With DFT-PBEsol, we obtain for Au4K4SeS7 (space group Imm2) a formation enthalpy of -0.59 eV atom⁻¹.
With DFT (LDA), we obtain for Si-site Al (next to 3 Ge and 1 Si) in Sn3Ge2Si2 (space group P1) (on 1 of 8 sublattice sites) a calculated energy of the lowest unoccupied state relative to the highest occupied state of 0.000 eV.